First-principles data

BaZn₂Al₃ (space group No. 191) by PBEsol => V/N 20.3 Å^3/atom
YCo₂GeAs (space group No. 42) by PET-OMat-S (machine-learned potential) => V/N 15.9 Å^3/atom